DFT results

When SiH3Cl* → SiH2Cl* + H* on Si-precovered Co/Si-terminated CoSi(100) (13.7 Si/nm²) (1.17 nm² cell) is calculated with rev-vdW-DF2 (remark: this method missed its lab check on clean surfaces' barriers; it binds differently on the clean surface), the energy of the transition state less that on the clean surface, both relative to the gas is 1.40 eV.